Calculated properties

| crystal | symmetry | method | remark | result |
|---|---|---|---|---|
| Y6TaO12 | R-3 | r2SCAN | In frozen waves, with the same functional and other k-points, the mode nearest to the one at 87 cm⁻¹ lies at 117, so that frequency is doubtful | percent change in lattice parameter a per 1% change in volume 0.33; % change in c per 1% change in cell volume 0.34 |
| zirconium titanium nitride (ZrTi3N4) | Cmmm, No. 65 | r2SCAN | - | percent change in lattice parameter a per 1% change in volume 0.33; percentage b-axis strain at 1% volumetric strain 0.32; % change in c per 1% change in cell volume 0.35 |
| clinopyroxene CoCaGe2O6 | - | r2SCAN+U | - | percent change in lattice parameter a per 1% change in volume 0.27; percentage b-axis strain at 1% volumetric strain 0.48; % change in c per 1% change in cell volume 0.34 |
| HfSe3 | P21/m | r2SCAN+rVV10 | - | percent change in lattice parameter a per 1% change in volume 0.26; percentage b-axis strain at 1% volumetric strain 0.15; % change in c per 1% change in cell volume 0.60 |
| Ba3Lu4O9 | R32 | r2SCAN | - | percent change in lattice parameter a per 1% change in volume 0.33; % change in c per 1% change in cell volume 0.33 |
| lithium niobium oxide (LiNb2O5) | Cmcm, No. 63 | r2SCAN | - | percent change in lattice parameter a per 1% change in volume 0.13; percentage b-axis strain at 1% volumetric strain 0.44; % change in c per 1% change in cell volume 0.43 |
| InPS4 | I-4 | r2SCAN | - | percent change in lattice parameter a per 1% change in volume 0.48; % change in c per 1% change in cell volume 0.05 |
| bismuth tantalum sulfide (Bi2Ta3S6) | P63/mcm, No. 193 | r2SCAN | - | percent change in lattice parameter a per 1% change in volume 0.30; % change in c per 1% change in cell volume 0.39 |
| magnesium zinc oxide (MgZn3O4) | Pmn21, No. 31 | r2SCAN | - | percent change in lattice parameter a per 1% change in volume 0.33; percentage b-axis strain at 1% volumetric strain 0.32; % change in c per 1% change in cell volume 0.36 |
| sodium calcium indium phosphide (Na3Ca3InP4) | P63mc, No. 186 | r2SCAN | - | percent change in lattice parameter a per 1% change in volume 0.34; % change in c per 1% change in cell volume 0.32 |
| V2O5 (vanadium(V) oxide) | C2/m, No. 12 | r2SCAN+rVV10 | - | percent change in lattice parameter a per 1% change in volume -0.09; percentage b-axis strain at 1% volumetric strain 0.06; % change in c per 1% change in cell volume 1.03 |
| Ba3Cu3Sc4O12 | I4/mcm | r2SCAN | - | percent change in lattice parameter a per 1% change in volume 0.33; % change in c per 1% change in cell volume 0.34 |
| magnesium molybdenum nitride (Mg3MoN3) | Cmcm, No. 63 | r2SCAN | - | percent change in lattice parameter a per 1% change in volume -0.25; percentage b-axis strain at 1% volumetric strain 1.14; % change in c per 1% change in cell volume 0.12 |
| α-boron | - | r2SCAN | - | percent change in lattice parameter a per 1% change in volume 0.35; % change in c per 1% change in cell volume 0.29 |
| Y7ScO12 | C2/c | r2SCAN | - | percent change in lattice parameter a per 1% change in volume 0.33; percentage b-axis strain at 1% volumetric strain 0.33; % change in c per 1% change in cell volume 0.34 |
| Sr2FeO4 | I4/mmm | r2SCAN+U | - | percent change in lattice parameter a per 1% change in volume 0.36; % change in c per 1% change in cell volume 0.29 |
| MgZnTe2 | P-4m2 | r2SCAN+rVV10 | - | percent change in lattice parameter a per 1% change in volume 0.36; % change in c per 1% change in cell volume 0.29 |
| Be2Ge2AsP3 | C2, No. 5 | r2SCAN | - | percent change in lattice parameter a per 1% change in volume 0.33; percentage b-axis strain at 1% volumetric strain 0.33; % change in c per 1% change in cell volume 0.34 |
| titanium nickel germanide (TiNiGe) | Pnma, No. 62 | r2SCAN | - | percent change in lattice parameter a per 1% change in volume 0.39; percentage b-axis strain at 1% volumetric strain 0.33; % change in c per 1% change in cell volume 0.28 |
| vanadium tungsten oxide (VWO4) | Cmmm, No. 65 | r2SCAN+U | - | percent change in lattice parameter a per 1% change in volume 0.37; percentage b-axis strain at 1% volumetric strain 0.42; % change in c per 1% change in cell volume 0.22 |
| Zn2TeSe | P-4m2, No. 115 | r2SCAN+rVV10 | - | percent change in lattice parameter a per 1% change in volume 0.33; % change in c per 1% change in cell volume 0.34 |
| ScAuGe | P63mc | r2SCAN | - | percent change in lattice parameter a per 1% change in volume 0.26; % change in c per 1% change in cell volume 0.49 |
| RuGa2 intermetallic | Fddd, No. 70 | r2SCAN | - | percent change in lattice parameter a per 1% change in volume 0.35; percentage b-axis strain at 1% volumetric strain 0.45; % change in c per 1% change in cell volume 0.20 |
| BaZrP2O8 | P-3m1, No. 164 | r2SCAN | - | percent change in lattice parameter a per 1% change in volume 0.18; % change in c per 1% change in cell volume 0.65 |